Calculations on a sheet of 1T'-WTe2 [P21/m] (1 layer) with r2SCAN+rVV10 yield a cleaving energy of 0.34 J m-2.
With HSE06+D3, we obtain for a two-dimensional crystal of S7 Se1 Sn3 Zr1 [Pm] (2 layers) a cleaving energy of 0.23 J m-2.